the tetragonal HfO2 (101) surface [P4_2/nmc, no. 137] (14.6 Å film) was studied in TASK, where its computed direct gap E_g,dir equals 5.696 eV. Experimentally, bulk HfO2 (phase not stated) has a smallest direct gap of 5.9 eV.
Ir substituting for Ti in tetragonal SrTiO3 [I4/mcm] (1 in 8) was studied in r2SCAN+D3(BJ)-ATM, where its energy of substitution equals 8.05 eV.
the monoclinic BaTeSe2 (001) surface [C2/c, no. 15] (10.8 Å film) was studied in MGGAC, where its IP equals 5.40 eV.
Within HSE06 hybrid DFT, substitutional Hf on the Lu site in trigonal LuH3 (1 in 6) (remark: doubtful: the cell isn't fully relaxed) is found to have a computed electronic gap between occupied and empty levels of 0.000 eV.
Within rev-vdW-DF2, a neutral Cl-on-Pd antisite in PdSe6Cl2 [P21/c] (36-atom cell, from the pure elements) (remark: doubtful: it includes the strain energy of another functional's geometry) is found to have a ΔE_f of 1.57 eV.
the tetragonal Mg4Pt5Cu (101) surface [P4/mmm, no. 123] (11.6 Å film) was studied in optB88-vdW, where its computed bandgap equals 0.00 eV.
Within DFT (PBEsol), the tetragonal AgCuAl2S4 (100) surface [I-42m, no. 121] (13.3 Å film) is found to have a surface energy per unit area of 1.21 J/m².
Within r2SCAN meta-GGA, substitutional Li on the Cu site in orthorhombic CuFeCoGe2 [Pmma, no. 51] (12.5% Li) is found to have a lattice parameter along the a axis of 4.904 Å, a b of 3.877 Å, a cell parameter along the c axis of 6.593 Å, a doped-site bond distance d_avg, averaged over the 12 nearest neighbours of 2.587 Å and a per-atom volume change ΔV/V_0 of -0.055 %.
tetragonal Co2Fe [I4/mcm, no. 140] was studied in DFT (PBEsol), where its ΔE_f equals 0.29 eV atom⁻¹.
Within r2SCAN+SOC, orthorhombic Pd3S [Cmcm, no. 63] is found to have a DOS within ~0.4 eV of E_F of 0.503 states/eV per atom.
Within HSE06 hybrid DFT, hexagonal ordered ScSe0.5S0.5 [P6_3/mmc, no. 194] is found to have a DOS within ~0.4 eV of E_F of 0.318 states/eV per atom.
A neutral Ga-site vacancy in hexagonal GdCo3Ga2 [P6/mmm, no. 191] (36-atom cell) was studied in DFT (PBEsol), where its average outward displacement of the defect's nearest neighbors equals -0.077 Å and its largest displacement of a host atom equals 0.112 Å.